DFT results

Formula, Space group, Method, Result
Ca₆FNSi₂, "Fm-3m, no. 225", LAK, conduction-band effective mass 0.12 m₀
CdCo₂GaIr₂Ti₂, "P-4m2, no. 115", r²SCAN, "polycrystalline Poisson's ratio ν (Hill average) 0.318; longitudinal sound velocity v_l (polycrystalline) 5.317 km s⁻¹; speed of sound (shear waves, polycrystal) 2.748 km s⁻¹; Debye temperature from elastic wave velocities 380.6 K"
CTe2, Pbcn, HSEsol, calculated smallest valence-to-conduction band gap at the same k-point 1.337 eV
AlCr₂LuO₆, "R3, no. 146", HSEsol, average volume per atom 10.0 A^3/atom